DFT results

ε-Sn2Au(100) surface, 3.5 Å thick layer; DFT (LDA) (remark: doubtful: it includes the strain energy of another functional's geometry); surface energy σ 0.8 J m-2
rhombohedral GaInAsSb(11-20) surface (#160), 6.4 Å thick layer; DFT (PBE) (remark: doubtful: it includes the strain energy of another functional's geometry); surface energy σ 0.3 J m-2
CaZnO2 (R-3m), (11-20) surface, 6.4 Å film; PET-MAD-S 1.6 (machine-learned potential); surface energy σ 1.4 J m-2
monoclinic SnSi2O6(001) surface (#15), 10.2 Å thick layer; DFT (LDA) (remark: doubtful: it includes the strain energy of another functional's geometry); surface energy σ 1.9 J m-2
cubic elemental sodium(001) surface (#223), 4.1 Å thick layer; PW91 (remark: doubtful: it includes the strain energy of another functional's geometry); surface energy σ 0.2 J m-2 [expt.: Na (bcc, Im-3m): mean surface energy 0.273 J/m² (polycrystal, ultrasonic measurement)]
monoclinic Ti2GeSi3(100) surface (#5), 8.4 Å thick layer; DFT (r2SCAN) (remark: doubtful: it includes the strain energy of another functional's geometry); surface energy σ 1.8 J m-2
trigonal Al2YInN4(11-20) surface (#156), 8.5 Å thick layer; MACE-MPA-0 (machine-learned potential); surface energy σ 0.8 J m-2
MoCrC2 (P-3m1), (10-10) surface, 9.7 Å film; DFT (PBE) (remark: doubtful: it includes the strain energy of another functional's geometry); surface energy σ 2.1 J m-2
cubic AgOsYLu(110) surface (#216), 4.8 Å thick layer; PET-MAD-S 1.6 (machine-learned potential); surface energy σ 1.3 J m-2
orthorhombic ZnSiN2 (Pna21), (010) surface, 12.6 Å film; DFT (PBE); surface energy σ 1.9 J m-2
BaPtSi3 (I4mm), (100) surface, 8.8 Å film; DFT (PBE) (remark: doubtful: it includes the strain energy of another functional's geometry); surface energy σ 0.8 J m-2
orthorhombic MoW3(010) surface (#65), 6.7 Å thick layer; EAM (force field); surface energy σ 2.5 J m-2